A Zn atom (bonded to 4 O; 3.56 Å from the defect) at interstitial H (charge -1; as H on metal; nearest metals Ga at 1.7 Å, In at 2.0 Å, In at 2.4 Å, In at 3.2 Å and Ga at 3.4 Å) in amorphous InGaZnO4 of low density (4.75 g/cm³) was studied in HSE06 on r2SCAN geometries (remark: such values missed their lab check; a learned potential made the glass; usually not the lowest form at this charge), where its electric quadrupole interaction constant C_Q(⁶⁷Zn) equals 22.3 MHz.